Task: estimate the r2SCAN meta-GGA result for an In atom (bonded to 4 O; to 5 O without the defect; 3.33 Å from the defect) at interstitial H (charge -1; as a hydroxyl; nearest metals In at 2.6 Å, Ga at 2.7 Å, In at 2.7 Å, In at 3.1 Å and Zn at 3.2 Å) in amorphous 10:1:1 indium-gallium-zinc oxide (remark: such values missed their lab check, which had only other elements; a learned potential made the glass; metals trap two of the electrons, and in HSE06 such forms are almost never as stable as charge +1; includes a lasting rearrangement of the glass; the sign means little, as η is near 1).
Answer: ¹¹⁵In NQCC (C_Q) -249 MHz and asymmetry parameter η of the electric field gradient tensor 0.96

Task: estimate the transition-state theory on r2SCAN+rVV10 result for the reaction SiCl2(g) + H* → SiHCl2* (insertion in a surface bond) at a surface Si atom on hydrogen-passivated silicon (001) 2×1 surface at −1.5% strain parallel to the surface (surface cell area 2.29 nm²) (remark: not checked against measurements).
Answer: lg(k/s⁻¹), adsorbed state → TS, at 800 °C 10.0 and lg(k/s⁻¹), adsorbed state → TS, at 1000 °C 10.4

Q: What does ωB97X-D3(BJ) give for gaseous IrCp2⁻ (singlet, anion of: bis(cyclopentadienyl)iridium)?
A: The Ir partial atomic charge (Hirshfeld) is 0.07 e, the least positive Hirshfeld charge on one cyclopentadienyl ligand is -0.64 e and the most positive Hirshfeld charge on one cyclopentadienyl ligand is -0.43 e.

Q: What does transition-state theory on r2SCAN+rVV10 give for the reaction [C5H6O2]H* + MoO2Cl2 → [C5H6O2]MoOCl2(OH)* at a full inhibitor layer of acetylacetone (enol) (bound by Hacac → C5H7O2* + ½ H2; 2.5 per nm²) on Ru(0001) (clean surface) (surface cell area 1.57 nm², p = 10 Pa) (remark: not checked against measurements; the product can fall back, so it assumes a further step that takes 1 s; with estimated vibrations)?
A: The log10 of the site-normalised net rate (s⁻¹) at 250 °C, parallel reactions not considered is 4.2, the log10 of the site-normalised net rate (s⁻¹) at 400 °C, parallel reactions not considered is 4.1 and the log10 of the site-normalised net rate (s⁻¹) at 550 °C, parallel reactions not considered is 1.7.

Q: What does optB88-vdW//rev-vdW-DF2 give for CH on Si-terminated CoSi2(111) with 8.1 O atoms per nm² preadsorbed (1.12 nm² surface supercell) (remark: the same calculation in rev-vdW-DF2 missed its lab check on clean surfaces; the surface itself rearranges; the layer rearranges into a lower form than its reference; an adsorbed state may be short-lived; the layer has a lower arrangement that the search missed; the search may have missed a lower arrangement of the layer; may include a further rebuilding of the surface)?
A: The reaction energy of formation from gaseous CH4 and gaseous H2 is 1.24 eV and the change in adsorption energy relative to the clean surface (positive = weaker binding) is -0.71 eV.

Task: estimate the rev-vdW-DF2//r2SCAN+rVV10 result for the reaction [C4H10O3P]* + Ru(tmm)(CO)3 → [C4H10O3P]Ru(tmm)(CO)2* + CO (Ru(tmm)(CO)3 = tricarbonyl(trimethylenemethane)ruthenium) at a full inhibitor layer of butylphosphonic acid (bound by BuPO3H2 → PC4H10O3* + H*; 3.8 per nm²), less one molecule per cell, on clean TiSi2(001) with the C54 structure (1.57 nm² surface unit cell) (remark: not checked against measurements; an unconfirmed saddle; the slab has a lower form).
Answer: E_TS − E(separated reactants) 1.18 eV and activation barrier relative to the adsorbed state 1.83 eV

Q: What does PBEsol ΔSCF on r2SCAN+rVV10 geometries give for a Cl atom (in Cl3HHfLaO2; bonded to Hf; one of 2 alike) of the adsorbed product of the step La-O-H* + HfCl4 → La-O-HfCl3* + HCl (earlier: LaCp3 binds at O-H and loses Cp as CpH, then H2O replaces the grafted group's Cp with OH, releasing CpH (twice)) on α-cristobalite SiO2(101) with 4.9 single silanols per nm² (coverage 0.61 per nm²) (remark: not checked against measurements; the product may have lower forms)?
A: The chemical shift ΔE_b of the chlorine 2p3/2 binding energy relative to chlorine bonded to hafnium in HfCl4 vapour is -1.60 eV.

Q: What does r2SCAN-D4//ωB97X-D3(BJ) give for Pt(O2CH) → Pt + O2CH (gas phase) (remark: not checked against measurements; a ground state's spin is unsure)?
A: The 0 K bond dissociation energy is 3.01 eV.

Task: estimate the DFT (PBEsol) result for an ordered alloy formed by replacing 1 out of every 2 Ga atoms with Sc in GaN (gallium mononitride) in P6_3mc, hexagonal (wurtzite-derived GaScN2 cell in P3m1, no net charge, (0001) planes fully occupied by scandium, shear loading along [-12-10] on (10-10), relaxed so that only the applied shear stress remains).
Answer: τ_true(γ = 19.2%) 7.54 GPa and τ_true(γ = 21%) 7.26 GPa

Q: What does HSE06 hybrid DFT give for complex of one oxygen vacancy and 2 hydrogen atoms near the a-Al2O3/a-InGa3Zn2O8 interface (at a depth of 5.2 Å in amorphous Al2O3 from interface 1) (remark: one site in one model; this method missed its lab check)?
A: The isotropic 1H hyperfine parameter at the most spin-polarized atom in charge state +1 is 1214.2 MHz.

Q: What does LAK on r2SCAN geometries give for an O atom (bonded to 2 In, 1 Ga and 1 Zn; 2.87 Å from the defect) at interstitial H (charge +1; as a hydroxyl; nearest metals Ga at 2.5 Å, Ga at 2.5 Å, In at 2.7 Å, In at 2.7 Å and In at 3.0 Å) in a-InGaZnO4 cooled at a rate of 3 × 10¹² K/s (remark: such values missed their lab check; a learned potential made the glass)?
A: The ¹⁷O quadrupolar coupling constant C_Q is 2.46 MHz.

Q: What does HSE06 hybrid DFT give for the Al interstitial (Al_i) in hexagonal germanium(IV) oxide (remark: a lower state may be missing; the host's gap may be too narrow; this method missed its lab check)?
A: The E(3+/1+) - E_VBM is 2.89 eV and the E_CBM - E(3+/1+) is 2.96 eV.